Calculated properties

- LaY3Sc4O12 [Pm]: r2SCAN electron mass (at 9° from [101]) 1.6 m_e, electron mass (along b) 1.8 m_e, electron mass (at 12° from [10−1]) 12 m_e
- orthorhombic Al6Re [Cmcm, orthorhombic]: r2SCAN field gradient Vzz (Re) -3.53 ×10²¹ V/m², field gradient's asymmetry (Re) 0.29, quadrupole coupling size (Re) 166 MHz, highest NQR line (Re) 48.9 MHz